Simulation summary

| Formula | Case | Theory | Remark | Result |
|---|---|---|---|---|
| ullmannite-type PdSbTe | r2SCAN structure | PBEsol + Boltzmann transport with a constant mean free path | not checked against measurements | transverse Lorentz-force magnetoresistance Δρ/ρ (mean over three axes, B × MFP = 100 T nm) 1.4 %; transverse Lorentz-force magnetoresistance Δρ/ρ (mean over three axes, B × MFP = 1000 T nm) 48 %; orbital magnetoresistance with field parallel to current (average of three axes, B times mean free path = 100 T nm) 0.83 %; orbital magnetoresistance with field parallel to current (average of three axes, B times mean free path = 1000 T nm) 31 % |
| oxidative addition W(CO)$_{5}$(g) + SiH$_{4}$(g) → WH(SiH$_{3}$)(CO)$_{5}$(g) | - | PBE0-D3(BJ)//ωB97X-D3(BJ) | the same calculation in ωB97M-V missed its lab check on transition metals' reaction enthalpies; the bond is only partly broken in the product | ΔH of reaction at 298 K -89.9 kJ mol⁻¹ |
| bare Mo(110) | surface Mo atom (bonded to 10 Mo, and to O of the adsorbate; 0.1 Å above the adsorbate-free surface's top heavy atom; one of 3 alike) beside reacted RuO4 (split into ORu (on Mo) and 3 × O (on Mo)), coverage 0.89 per nm² | r2SCAN on r2SCAN+rVV10 geometries | other products may be lower | atoms-in-molecules (AIM) charge on Mo in the ground state 0.28 e; final-state partial charge on Mo from Bader analysis, including the charge of the core hole -0.14 e; CLS_max − CLS_min for Mo 3d5/2 over like atoms (initial state) 0.13 eV |
| monoclinic hafnium oxide | strontium atom occupying a hafnium lattice site (SrHf), net spin 0 μB at charge 0 and 1 μB at charge -1, in a metastable form at charge -1 | DD-r2SCAN | one charge is never the lowest (negative U); one vibration describes it poorly; such values missed their lab check | energy of the effective phonon mode at charge 0, 1D configuration coordinate for the 0/-1 transition 72 meV; Huang–Rhys factor for lattice relaxation after the charge-state change 0 → -1, evaluated in charge state -1 99; energy of the effective phonon mode at charge -1, 1D configuration coordinate for the 0/-1 transition 42 meV |
| hydroxylated α-cristobalite SiO$_{2}$(101) (single silanols, 4.9 OH/nm²) | reaction O-H* + SiH2(NEt2)2 → O-SiH(NEt2)2* + H2 (first ligand exchange), 1.63 nm² cell | HSE06-D3(BJ)//r2SCAN+rVV10 | - | E$_{LUMO}$ of the reacted slab vs. vacuum (any gas-phase product removed) -0.87 eV |
| the gas-phase reaction BCl2(OH) → BCl2 + OH | - | a collision-limit estimate on CCSD(T)//PBE0-D3(BJ) | not checked against measurements | log10(k∞,max/s⁻¹) at 200 °C -49.3; log10(k∞,max/s⁻¹) at 300 °C -37.5; log10(k∞,max/s⁻¹) at 400 °C -29.2 |
| monoclinic P21/c ZrO$_{2}$ co-doped with Y (6.25%) and Ta (6.25%) on the cation sublattice | clamped to the polar phase's (001) plane at +2% biaxial strain, in its own lowest orientation, one quasi-random Zr28Y2Ta2O64 cell | r2SCAN meta-GGA | not checked against measurements | mean static k value at fixed strain 20.5; strain-clamped static permittivity along the film normal, with both the long axis and the twofold axis in the plane of the film 23.3; mean optical dielectric constant 4.82; smallest eigenvalue of the static ε$_{r}$ tensor at zero strain change 17.0; median principal value of the static relative permittivity tensor, constant strain 21.0; largest principal low-frequency dielectric constant, clamped (fixed strain) 23.4 |
| reaction Al(C2H5)3* → Al(C2H5)2* + C2H5* on Al/Ni-terminated NiAl(110) precovered with 6.4 Cl per nm² | 0.94 nm² cell | rev-vdW-DF2 | this method missed its lab check on clean surfaces' barriers; the layer rearranges into a higher form than its reference, and a lower one may exist; the search may have missed a lower arrangement of the layer; it binds differently on the clean surface | ΔE$_{TS}$ relative to the clean surface (gas-phase reference for both) 0.34 eV |
| C54 TiSi$_{2}$(001)/TiSi$_{2}$(001) interface with 11.9 Cl atoms/nm² | listed from the bottom up, close-packed rows parallel, with a the shortest axis and c the longest | DFT (PBEsol) | the same calculation in r2SCAN missed its lab check; an idealized interface; a lower structure may exist | W$_{sep}$,min 0.27 J/m² |
| Ru(C6H6)(chd) adsorbed on Ru(0001) precovered with 1.3 chd per nm² | 1.59 nm² cell, chd: 1,3-cyclohexadiene | RPBE//rev-vdW-DF2 | the same calculation in rev-vdW-DF2 missed its lab check on clean surfaces; the search may have missed a lower arrangement of the layer | adsorption energy, with more negative values meaning stronger binding 0.93 eV; coverage-induced change in adsorption energy from the clean surface (positive if weaker) 0.74 eV |
| bare W(110) versus amorphous Si$_{3}$N$_{4}$ with 4.3 NH$_{2}$ and 4.3 NH per nm² | initial uptake of MoCl5 after the inhibitor N,N-dimethylaniline (100 Pa; a full layer wherever it stays), precursor at 10 Pa | transition-state theory on rev-vdW-DF2//r2SCAN+rVV10 (no better than guessing on published processes) | this method missed its lab check on sticking probabilities; first steps on ideal surfaces, not a film's selectivity; one patch of a glass that a learned potential made; the slab has a lower form; this approach missed its lab check on selectivity; uptake on Si3N4 may be too high; uptake on W(110) may be too high | log10 of the relative uptake rate on W(110) versus Si$_{3}$N$_{4}$ at 250 °C 0.0 |
| T2-phase Ta$_{5}$GeB$_{2}$ | r2SCAN structure | r2SCAN + Boltzmann transport with a constant mean free path | not checked against measurements | transverse Lorentz-force magnetoresistance Δρ/ρ (mean over three axes, B × MFP = 100 T nm) 2.0 %; transverse Lorentz-force magnetoresistance Δρ/ρ (mean over three axes, B × MFP = 1000 T nm) 56 %; orbital magnetoresistance with field parallel to current (average of three axes, B times mean free path = 100 T nm) 0.62 %; orbital magnetoresistance with field parallel to current (average of three axes, B times mean free path = 1000 T nm) 9.7 % |